r2SCAN predicts that Li on Ga's site next to Sn on Ga's site in wurtzite GaN (space group P63mc) (charge -1, Cs symmetry, local vibrational mode: the 3rd highest of 9, mostly of atoms other than the defect's Li) (remark: may lie within the host's longitudinal optical band) has a fraction of the mode's kinetic energy on an N atom 2.00 Å from the defect's Li (larger fraction of 2 such atoms) of 0.26, a fraction of the mode's kinetic energy on an N atom 2.00 Å from the defect's Li (smaller fraction of 2 such atoms) of 0.25 and a mode kinetic energy fraction on N at 2.03 Å from the defect's Li of 0.20.
r2SCAN predicts that Cl on C's site next to Si on C's site in 4H-SiC (space group P63mc) (4H polytype, charge +2, Cs symmetry, local vibrational mode: the 2nd highest of 2, in a phonon gap) has a proportion of the vibrational mode's kinetic energy localised on the silicon of the defect of 0.44, a fraction of the mode's kinetic energy on one Si atom 2.14 Å from the defect Si (larger fraction of 2 such atoms) of 0.20, an E<sub>kin</sub>(atom)/E<sub>kin</sub>(mode) for Si at 2.14 Å from the defect Si (smaller ratio of 2 such atoms) of 0.16 and an angle of the mode eigenvector to the crystallographic c axis at the defect's silicon atom of 87 deg.